Calculated properties

compound & space group & method & result \\
\hline
NaLiPb2S3 & Cm & GAM & calculated energy gap 1.33 eV \\
Ag7Cu2 & P-1 & HSE06 & density of electronic states g(E) within roughly 0.2 eV on either side of the Fermi level 0.213 states/eV per atom \\